First-principles data

Sc2Hf3ZrN6 (C2/m) by r2SCAN → elastic constant (C44) 193 GPa, elastic constant (C55) 193 GPa, elastic constant (C66) 180 GPa, elastic constant (C15) -22.8 GPa, elastic constant (C25) 23.2 GPa, elastic constant (C35) -0.7 GPa
SrAuTeO6 (C2) by r2SCAN → elastic constant (C44) 39.1 GPa, elastic constant (C55) 40.6 GPa, elastic constant (C66) 40.0 GPa, elastic constant (C15) 11.0 GPa, elastic constant (C25) -14.7 GPa, elastic constant (C35) 0.7 GPa